Simulation summary

When orthorhombic TiPd martensite is calculated with r²SCAN (remark: without LO-TO splitting), the highest-frequency Γ mode without LO–TO splitting is 244 1/cm. We ran MS-B86bl on Ti$_{2}$Ag intermetallic (I4/mmm) and found that its D(E) averaged from about 0.2 eV below to about 0.2 eV above E$_{F}$ is 0.526 states/eV per atom and its average v$_{F}$ is 3.856 10⁵ m/s. When K$_{5}$AuO$_{2}$S (P4/mmm) is calculated with r²SCAN, the E$_{form}$ is -1.2 eV atom⁻¹. When fluorite-type NiSi$_{2}$ is calculated with rVV10 (remark: without LO-TO splitting), the highest-frequency Γ mode without LO–TO splitting is 301 1/cm. When Ag$_{2}$CoSn intermetallic (P6$_{3}$/mmc) (cell parameters taken from Mg$_{2}$CoSn) is calculated with r²SCAN, the D(E) averaged from about 0.2 eV below to about 0.2 eV above E$_{F}$ is 0.499 states/eV per atom, the spin polarization near the Fermi level is -29.66 % and the highest spin magnetic moment among all atomic sites is 1.526 μ_B. We ran MACE-MPA-0 (machine-learned potential) on Hf3TiPd2 (P4mm) (-0.8% biaxial strain in the (001) plane) (remark: without LO-TO splitting) and found that its highest-frequency Γ mode without LO–TO splitting is 235 1/cm. We ran M08-HX on AlSi$_{3}$C$_{3}$N (Pm) (cell parameters taken from GaSi$_{3}$C$_{3}$N) and found that its calculated E$_{gap}$ is 6.0 eV. We ran HISS on Bi$_{6}$S$_{2}$Se$_{2}$Te$_{5}$ (C2/m) and found that its calculated E$_{gap}$ is 1.1 eV.